CH<sub>3</sub>CH(CH<sub>3</sub>)OH* → CH<sub>3</sub>CH(CH<sub>2</sub>)OH* + H* on Ir(111) at a MeCp precoverage of 1.9 nm⁻², in-plane cell area 1.61 nm² by optB88-vdW//rev-vdW-DF2 (remark: the same calculation in rev-vdW-DF2 missed its lab check on clean surfaces' barriers; it binds differently on the clean surface; the clean surface's cell may differ in width) -> energy of the transition state less that on the clean surface, both relative to the gas 0.25 eV
decomposition of AlH(CH<sub>3</sub>)<sub>2</sub>* to Al(CH<sub>3</sub>)<sub>2</sub>* + H* over Al/Rh-terminated RhAl(110) in the presence of coadsorbed CH<sub>3</sub> (7.9 nm⁻²), in-plane cell area 1.01 nm² by rev-vdW-DF2 (remark: this method missed its lab check on clean surfaces' barriers; the surface itself rearranges; the layer rearranges into a higher form than its reference, and a lower one may exist; it binds differently on the clean surface; the clean surface's value is doubtful) -> energy of the transition state less that on the clean surface, both relative to the gas 2.17 eV
Ni(CH<sub>2</sub>CHCH<sub>2</sub>)<sub>2</sub>* → Ni(CH<sub>2</sub>CHCH<sub>2</sub>)* + CH<sub>2</sub>CHCH<sub>2</sub>* on the (111) face of NiSi, Ni/Si-terminated, with 1.7 CH<sub>2</sub>CHCH<sub>2</sub> nm⁻² preadsorbed, in-plane cell area 1.16 nm² by r2SCAN+rVV10//rev-vdW-DF2 (remark: the same calculation in rev-vdW-DF2 missed its lab check on clean surfaces' barriers; the layer rearranges into a higher form than its reference, and a lower one may exist; it binds differently on the clean surface) -> energy of the transition state less that on the clean surface, both relative to the gas 0.76 eV
the reaction SiH3N(CH3)2* → N(CH3)2* + SiH3* on Si-terminated IrSi(011) (axes b < a < c) precovered with 5.1 F per nm², 1.57 nm² cell by optB88-vdW//rev-vdW-DF2 (remark: the same calculation in rev-vdW-DF2 missed its lab check on clean surfaces' barriers; the surface itself rearranges; only an estimate, as no saddle converged; the clean surface's value is doubtful) -> energy of the transition state less that on the clean surface, both relative to the gas 0.85 eV
the reaction SiCl2* → SiCl* + Cl* on Si-terminated Mo3Si(110) precovered with 14.8 F per nm², 1.35 nm² cell by rev-vdW-DF2 (remark: this method missed its lab check on clean surfaces' barriers; the layer has a lower arrangement that the search missed; the barrier may be too high, as the path starts above the reactants' lowest state; the surface itself rearranges; counts from the reactant's rearranged layer; the top may be too high, as its layer is in a higher form than the reactant's; may include a further rebuilding of the surface; only an estimate, as no saddle converged) -> energy of the transition state less that on the clean surface, both relative to the gas 1.60 eV
RhCl(PF3)2* + B* → Rh(PF3)2* + BCl* on Rh(211) predosed to 11.2 B per nm², slab cell with a surface area of 1.78 nm² by r2SCAN+rVV10//rev-vdW-DF2 (remark: the same calculation in rev-vdW-DF2 missed its lab check on clean surfaces' barriers; the clean surface was searched harder than the layer; the slab's lower magnetic state isn't used; the clean surface's cell may differ in width) -> energy of the transition state less that on the clean surface, both relative to the gas 0.75 eV
reaction SiH3N(CH3)2* → N(CH3)2* + SiH3* on Co/Si-terminated CoSi(100) precovered with 3.2 Me-amd per nm², 1.56 nm² cell, Me-amd: N,N'-dimethylacetamidinate by rev-vdW-DF2 (remark: this method missed its lab check on clean surfaces' barriers; the layer has a lower arrangement that the search missed; only an estimate, as no saddle converged; the clean surface's cell may differ in width) -> energy of the transition state less that on the clean surface, both relative to the gas 2.37 eV
reaction H2* → 2 H* on Al-terminated γ-TiAl(110) precovered with 4.4 N(CH3)2 per nm², in-plane cell area 1.37 nm² by RPBE//rev-vdW-DF2 (remark: the saddle is mainly another motion than the bond's breaking; it binds differently on the clean surface) -> energy of the transition state less that on the clean surface, both relative to the gas -0.15 eV